| compound | space group | method | remark | result |
|---|---|---|---|---|
| NiC4O4·4H2O | C2/c | HSE | - | computed direct band gap 3.48 eV |
| tetragonal YOCl | P4/nmm | HSE | - | computed direct band gap 6.49 eV; computed band gap in the presence of spin-orbit coupling 6.45 eV |
| monoclinic Ba2TmAg5S6 | C2/m | HSE | 4f levels left out | computed direct band gap 2.41 eV |
| tetragonal CmMnAsO | P4/nmm | HSE | - | computed direct band gap 1.56 eV; computed band gap in the presence of spin-orbit coupling 1.41 eV |